First-principles data

## tetragonal Sr4Zr3O10 in I4/mmm, +1% uniaxial strain parallel to [100]
rigid-ion Morse (force field) results
E(ε) − E(0): 1.492 meV atom⁻¹
applied uniaxial stress (σ > 0 for tension): 3.134 GPa

## InGa3N3Sb in Cm, +1.2% biaxial strain in the (001) plane
SevenNet-l3i5 (machine-learned potential) results
E(ε) − E(0): 0.822 meV atom⁻¹
mean in-plane stress (negative in compression): 0.562 GPa

## monoclinic Ga2Al6N4Sb3As in Cm, +4.5% uniaxial strain parallel to [010]
PET-OMAD-S (machine-learned potential) results
E(ε) − E(0): 13.50 meV atom⁻¹
applied uniaxial stress (σ > 0 for tension): 4.747 GPa

## MnFe2Ni in P4/mmm, +1.6% biaxial strain in the (001) plane
MEAM (force field) results
E(ε) − E(0): 2.400 meV atom⁻¹
mean in-plane stress (negative in compression): 1.946 GPa

## AgSe2O5 in C2/c, -3% biaxial strain in the (001) plane
r2SCAN+D3(BJ) results
E(ε) − E(0): 6.071 meV atom⁻¹
mean in-plane stress (negative in compression): -2.019 GPa

## monoclinic Ba2Au2Zn in C2/m, -0.8% isotropic strain within the (001) plane
PET-OMAD-S (machine-learned potential) results
E(ε) − E(0): 0.641 meV atom⁻¹
mean in-plane stress (negative in compression): -0.446 GPa

## monoclinic Ru5NiSi6 in C2/m, -2% uniaxial strain parallel to [010]
SevenNet-l3i5 (machine-learned potential) results
E(ε) − E(0): 3.043 meV atom⁻¹
applied uniaxial stress (σ > 0 for tension): -3.866 GPa

## In3GaPAs3 in Cm, +1% biaxial strain in the (001) plane
r2SCAN meta-GGA results
E(ε) − E(0): 1.764 meV atom⁻¹
mean in-plane stress (negative in compression): 1.075 GPa